Simulation summary

BiSb3P4O4 (space group P1); rVV10; electron effective mass m* 0.32 m_e
orthorhombic Al$_{5}$As$_{3}$Se$_{3}$ (space group Pmm2, no. 25), under 2 GPa pressure; r2SCAN meta-GGA; electron effective mass m* 0.33 m_e
monoclinic Ga$_{4}$Al$_{3}$As$_{7}$ (space group C2, no. 5), C2 ordering, 62% unlike pairs; GGA-PBEsol; electron effective mass m* 0.06 m_e
HfSnPtSe6 (space group R3), at 1 GPa; rev-vdW-DF2 (remark: doubtful: the gap is so narrow that the bands may be inverted); electron effective mass m* 0.95 m_e
rhombohedral MgGe$_{3}$S$_{2}$Se$_{2}$ (space group R-3m, no. 166); GGA-PBEsol (remark: doubtful); electron effective mass m* 0.19 m_e
rhombohedral TlGaF$_{6}$ (space group R-3, no. 148), +3% (0001) biaxial strain; optB88-vdW; electron effective mass m* 0.61 m_e
hexagonal gallium(II) sulfide, [11-20], [1-100] shear strain component = +4.5%; r²SCAN+D3(BJ); electron effective mass m* 0.45 m_e
tetragonal Bi$_{2}$OS$_{2}$ (space group P4/nmm, no. 129); rVV10; electron effective mass m* 0.22 m_e
tetragonal rutile tin dioxide, +1.5% (100) biaxial strain; r2SCAN meta-GGA; electron effective mass m* 0.20 m_e [measured: unstrained SnO2 (P42/mnm): electron mass = 0.3 m_e (density-of-states)]
monoclinic Ge$_{2}$TeS$_{3}$ (space group C2, no. 5), uniaxially strained by -0.5% along [010]; revTPSS; electron effective mass m* 0.44 m_e
hexagonal WSe$_{2}$ (tungsten diselenide) (space group P-6m2, no. 187), under 2 GPa pressure; AK13; electron effective mass m* 0.68 m_e
orthorhombic SrHgGeSe$_{4}$ (space group Ama2, no. 40), under 1 GPa pressure; r2SCAN meta-GGA; electron effective mass m* 0.46 m_e
monoclinic CsAgS$_{3}$ (space group C2/c, no. 15), +2% (001) biaxial strain; HSE06 hybrid DFT; electron effective mass m* 0.60 m_e
CsScCdCl6 (space group P312); r2SCAN meta-GGA (remark: doubtful); electron effective mass m* 2.06 m_e
monoclinic C$_{6}$H$_{3}$F$_{3}$ (space group C2/c, no. 15), under 1 GPa pressure; rVV10; electron effective mass m* 2.84 m_e
vacancy-ordered double perovskite Rb$_{2}$SeBr$_{6}$ (space group Fm-3m, no. 225), uniaxially strained by +1.2% along [111]; r2SCAN meta-GGA (remark: doubtful); electron effective mass m* 0.39 m_e